DFT results

Formula  Space group  Case  Theory  Remark  Result
Ba4PtPdBr2  P2/m  Pd(Br) (q = 0) (site 2 of 2), 32-atom supercell  DFT (PBEsol)  -  mean density of states in a window of roughly ±0.4 eV centred on E_F 0.485 states/eV per atom
LiReO3  R3c  Li(Re) (q = 0), 40-atom supercell  HSE06 hybrid DFT  -  mean density of states in a window of roughly ±0.4 eV centred on E_F 0.237 states/eV per atom
BaSrCdHg3  R3m  -  rMS-RPBEl  -  mean density of states in a window of roughly ±0.4 eV centred on E_F 0.657 states/eV per atom
Mg4RhCu3  P4/mmm  Au(Rh), 1 in every 4 substituted  DFT (PBEsol)  -  mean density of states in a window of roughly ±0.4 eV centred on E_F 0.359 states/eV per atom
SrCaNiZn  R3m  Ca(Zn) (q = 0), 28-atom supercell  DFT (PBEsol)  -  mean density of states in a window of roughly ±0.4 eV centred on E_F 0.685 states/eV per atom
BaSrNiSbO6  F-43m  -  DFT-LDA  -  mean density of states in a window of roughly ±0.4 eV centred on E_F 0.270 states/eV per atom
LaPd4Al  Cmmm  Hf(La), 1 in every 6 substituted  DFT (PBEsol)  -  mean density of states in a window of roughly ±0.4 eV centred on E_F 0.401 states/eV per atom
TaVPt14  P4/mmm  neutral vanadium antisite on the Pt site (site 1 of 5), 32-atom supercell  r2SCAN meta-GGA  -  mean density of states in a window of roughly ±0.4 eV centred on E_F 0.931 states/eV per atom; DOS spin polarization near E_F 19.81 %; maximum local spin moment 1.716 μB
Zr2MoSi2  P4/mbm  Ga substituting for Si, 1 in 12  DFT (PBEsol)  -  mean density of states in a window of roughly ±0.4 eV centred on E_F 0.402 states/eV per atom
TaNb2N3  P-3m1  V(Ta) (q = 0), 48-atom supercell  DFT (PBEsol)  -  mean density of states in a window of roughly ±0.4 eV centred on E_F 0.240 states/eV per atom
CaAg2  Imma  Zr substituting for Ca, 1 in 8  r2SCAN meta-GGA  -  mean density of states in a window of roughly ±0.4 eV centred on E_F 0.516 states/eV per atom
Fe2Ni5  C2/c  -  HSE12s  -  mean density of states in a window of roughly ±0.4 eV centred on E_F 0.304 states/eV per atom; DOS spin polarization near E_F -31.48 %; maximum local spin moment 3.447 μB
CuNi2TeO6  R3  neutral Ni-on-Te antisite, 40-atom cell  r2SCAN+rVV10  doubtful: the cells may be in different spin or electronic states, so their differences needn't come from the stated change  mean density of states in a window of roughly ±0.4 eV centred on E_F 0.352 states/eV per atom; DOS spin polarization near E_F -68.52 %; net spin magnetization integrated over the cell 5.997 μB
Ti5Re3  Pmm2  -  DFT-LDA  -  mean density of states in a window of roughly ±0.4 eV centred on E_F 1.217 states/eV per atom
Heusler MnCo2Sn  -  Pt(Sn), 1 in every 8 substituted  AM05  -  mean density of states in a window of roughly ±0.4 eV centred on E_F 0.643 states/eV per atom; DOS spin polarization near E_F 8.65 %; net spin magnetization integrated over the cell 42.24 μB; maximum local spin moment 3.194 μB
Ba2Pd6CuP  R-3m  Ag substituting for Cu, 1 in 4  HSE06 hybrid DFT  -  mean density of states in a window of roughly ±0.4 eV centred on E_F 0.254 states/eV per atom
VMnGaC  P-3m1  Co(Mn), 1 in every 8 substituted  DFT (PBEsol)  -  mean density of states in a window of roughly ±0.4 eV centred on E_F 0.592 states/eV per atom; DOS spin polarization near E_F -3.01 %; net spin magnetization integrated over the cell 15.51 μB; maximum local spin moment 1.987 μB
CoPdNi6  Cmmm  Cu(Ni) (site 3 of 3), 1 in every 24 substituted  DFT (PBEsol)  -  mean density of states in a window of roughly ±0.4 eV centred on E_F 1.375 states/eV per atom; DOS spin polarization near E_F -64.28 %; net spin magnetization integrated over the cell 22.67 μB; maximum local spin moment 1.817 μB
β-Nb2C  -  -  r2SCAN+rVV10  -  mean density of states in a window of roughly ±0.4 eV centred on E_F 0.442 states/eV per atom
OsTlOCl4  -  As(O) in a sheet, 1 in every 4 substituted  DFT-LDA  -  mean density of states in a window of roughly ±0.4 eV centred on E_F 0.519 states/eV per atom
WAl3  Pmm2  V(W) (q = 0), 32-atom supercell  r2SCAN meta-GGA  -  mean density of states in a window of roughly ±0.4 eV centred on E_F 0.269 states/eV per atom
Ir2CuZn5  I4/mmm  In substituting for Zn (next to 2 Cu, 4 Ir and 6 Zn), 1 in 20  HSE06 hybrid DFT  -  mean density of states in a window of roughly ±0.4 eV centred on E_F 0.289 states/eV per atom
Na2NiH4  I4/mmm  Pd(Ni), 1 in every 9 substituted  rMS-RPBEl  -  mean density of states in a window of roughly ±0.4 eV centred on E_F 0.153 states/eV per atom
Ba2Ti6O13  C2/m  -  r2SCAN+D3(BJ)-ATM  -  mean density of states in a window of roughly ±0.4 eV centred on E_F 0.309 states/eV per atom
Au4In5Sn3  Fmm2  V(In) (q = 0) (site 1 of 3), 24-atom supercell  TPSS  -  mean density of states in a window of roughly ±0.4 eV centred on E_F 0.367 states/eV per atom
NiAgAl3  I4mm  Ge substituting for Al (next to 4 Ag and 8 Al), 1 in 15  DFT-LDA  -  mean density of states in a window of roughly ±0.4 eV centred on E_F 0.403 states/eV per atom
Ni2Ge  P-62m  V(Ni) (q = 0) (12-fold site), 27-atom supercell  DFT (PBEsol)  -  mean density of states in a window of roughly ±0.4 eV centred on E_F 0.504 states/eV per atom
Ru4Rh3  P63/m  -  r2SCAN meta-GGA  -  mean density of states in a window of roughly ±0.4 eV centred on E_F 0.985 states/eV per atom
antiperovskite Ce3AlC  -  Zn(Al), 1 in every 8 substituted  r2SCAN meta-GGA  -  mean density of states in a window of roughly ±0.4 eV centred on E_F 1.392 states/eV per atom; DOS spin polarization near E_F 51.05 %; maximum local spin moment 0.689 μB
rock-salt InAs  Fm-3m  Au substituting for In, 1 in 27  DFT (PBEsol)  doubtful  mean density of states in a window of roughly ±0.4 eV centred on E_F 0.455 states/eV per atom
Ti4CO5  P-1  neutral O vacancy (site 3 of 3), 30-atom cell  SOGGA11  -  mean density of states in a window of roughly ±0.4 eV centred on E_F 0.390 states/eV per atom
Au2Ga2Sb  P63/mmc  neutral Sb-on-Au antisite, 30-atom cell  HSE06 hybrid DFT  -  mean density of states in a window of roughly ±0.4 eV centred on E_F 0.304 states/eV per atom